- α-cristobalite SiO₂(101) surface with 4.9 single silanol groups per nm², band of the O-C stretch of CH3 bonded to O (the 2nd highest in wavenumber of 3 such; one mode per cell) at the reacting site before the step O-Hf(OMe)3* + H2O → O-Hf(OH)(OMe)2* + MeOH (earlier: Hf(OMe)4 monomer binds at O-H and loses OMe as MeOH), computational cell 1.6 nm² in area: PBEsol (remark: not checked against measurements) infrared intensity (per cell, field normal to the surface) 7.5 km/mol